DFT results

According to HSE06, Ag$_8$Al (No. 139) has a volume of 17.4 A^3/atom.